First-principles data

According to G0W0@ωB97X-D3(BJ)//ωB97X-D3(BJ), gaseous SnCl4(OMe2) (name: tetrachloro(dimethyl ether)tin) (remark: not checked against measurements) has an ionization energy of occupied level 8, counted from the highest, degenerate levels grouped of 13.9 eV, an ionization energy of occupied level 9, counted from the highest, degenerate levels grouped of 14.2 eV, an ionization energy of occupied level 10, counted from the highest, degenerate levels grouped of 14.7 eV, an ionization energy of occupied level 11, counted from the highest, degenerate levels grouped of 15.2 eV, an ionization energy of occupied level 12, counted from the highest, degenerate levels grouped of 16.8 eV and an ionization energy of occupied level 13, counted from the highest, degenerate levels grouped of 17.3 eV. At the G0W0@ωB97X-D3(BJ)//ωB97X-D3(BJ) level, gaseous SbFBr2 (name: dibromofluoroantimony) (remark: not checked against measurements) shows an ionization energy of occupied level 8, counted from the highest, degenerate levels grouped of 15.2 eV, an ionization energy of occupied level 9, counted from the highest, degenerate levels grouped of 18.8 eV, an ionization energy of occupied level 10, counted from the highest, degenerate levels grouped of 24.3 eV, an ionization energy of occupied level 11, counted from the highest, degenerate levels grouped of 24.9 eV and an ionization energy of occupied level 12, counted from the highest, degenerate levels grouped of 36.0 eV.